crystal & symmetry & case & functional & remark & surface energy per unit area [J/m²] \\
\hline
CaLaAgSeS2(001) & No. 44 & - & r2SCAN & - & 0.50 \\
CaPr2ErZn2(001) & No. 123 & - & r2SCAN & - & 0.60 \\
VMoN2(10-11) & No. 187 & - & r2SCAN & - & 2.51 \\
Li3GaH(110) & No. 221 & - & r2SCAN & perhaps lowered by a distortion & 0.60 \\
ZnB2Se4 & Pban & (001) surface & r²SCAN+rVV10 & - & 0.11 \\
Rb2GeCl6(211) & No. 225 & - & r²SCAN+rVV10 & - & 0.26 \\
LiCr(TeO3)2(10-10) & No. 143 & - & r²SCAN+U & - & 0.85 \\
Zr2N & P42/mnm & (201) surface & r2SCAN & - & 2.34 \\
SrLaAlO4(101) & No. 107 & - & r2SCAN & - & 1.47 \\
Ta2Fe2SnTe(113) & No. 115 & non-spin-polarized & r²SCAN+rVV10 & - & 2.56 \\
Mn2Ni8Ga3Al2Si(11-23) & No. 160 & - & r2SCAN & - & 1.72 \\
Ca3Mg6SnGeSi3 & P63 & (11-22) surface & r2SCAN & may be polar & 0.92 \\
Sb3AsO6(100) & No. 7 & - & r²SCAN+rVV10 & - & 0.59 \\
La6RhO12(0001) & No. 148 & - & r2SCAN & - & 0.70 \\
ZnSb2(203) & No. 96 & - & r²SCAN+rVV10 & - & 0.57 \\
Pb3MoO6 & P-1 & (01-1) surface & r2SCAN & - & 0.32 \\
Bi2Sn3Te6 & C2/m & (11-1) surface & r²SCAN+rVV10 & - & 0.32 \\
Cu2CdSiTe2Se2 & Fmm2 & (113) surface & r²SCAN+rVV10 & - & 0.52 \\
ZnMoO4(112) & No. 82 & - & r2SCAN & - & 0.35 \\
Al2CO & I-42d & (211) surface & r2SCAN & - & 2.16 \\
CuFe4AlS8(110) & No. 216 & - & r2SCAN & - & 0.55 \\
YGaAl(0001) & No. 194 & - & r2SCAN & - & 1.36 \\
Cu2ZnTiS4(100) & No. 82 & - & r2SCAN & - & 0.66 \\
Al2MoN4(110) & No. 122 & - & r2SCAN & - & 1.80 \\